{"formula": "Ag3Cu3Pt", "sg": "Cmcm, no. 63", "xc": "DFT (r2SCAN)", "crystal density [g/cm^3]": 11.57, "nearest-neighbor distance averaged over all atoms [angstrom]": 2.634, "unit cell dimension a [angstrom]": 3.962, "unit-cell edge length b [angstrom]": 26.00, "c-axis lattice parameter [angstrom]": 3.955, "mean bond length at the Cu site for 8-fold coordination [angstrom]": 2.568}
{"formula": "(010) SrPt2SnAs surface", "sg": "P21/m, no. 11", "case": "8.9 Å thick", "xc": "WC+SOC", "work function φ [eV]": 3.93}
{"formula": "TaWMo", "sg": "I4mm, no. 107", "xc": "r²SCAN+SOC", "formation energy from the elements [eV atom⁻¹]": -0.15}
{"formula": "Cs6Pt3CP5", "sg": "P1, no. 1", "case": "large pair separation", "xc": "B3LYP", "calculated maximum bandgap in the neighbourhood of the Fermi energy [eV]": 1.180, "calculated electronic gap between occupied and empty levels [eV]": 1.180}